gaseous Ag(OH), name: hydroxosilver
functional: CCSD(T)//ωB97X-D3(BJ)
remark: not checked against measurements
vertical ionization energy: 9.25 eV
adiabatic ionization energy: 8.99 eV
vertical electron affinity: 1.08 eV
adiabatic electron affinity: 1.15 eV
anion vertical detachment energy: 1.23 eV

gamma-indium monoselenide, Ti interstitial
functional: r2SCAN+rVV10 with HSE06 band edges
remark: a lower state may be missing; a further charge may be stable
highest stable charge: 2 e
lowest stable charge: 0.00 e

bare alpha-Al2O3 (0001), Si atom (in SiH; bonded to H, and to 3 O of the surface) of reacted SiH2I2 (split into SiH (on O), H (on Al) and 2 × I (on Al)), 0.73 nm⁻² coverage
functional: HSE06 ΔSCF on r2SCAN+rVV10 geometries
remark: not checked against measurements; other products may be lower
core-level Si 2p3/2 binding-energy shift (relative to Si bonded to 2 H and 2 I in gaseous SiH2I2): -1.41 eV

silicon (Fd-3m), ordered alloy with Ga substituting for 1 of 16 Si atoms, neutral Si15Ga supercell, space group F-43m, uniaxial tension along [111], all other stress components relaxed
functional: r2SCAN
volume change (at 1% tensile strain): 0.5 %
volume change (at 2.5% tensile strain): 1.3 %
volume change (at 5% tensile strain): 2.7 %
volume change (at 7.5% tensile strain): 4.3 %
volume change (at 10% tensile strain): 6.2 %
volume change (at 12.5% tensile strain): 8.2 %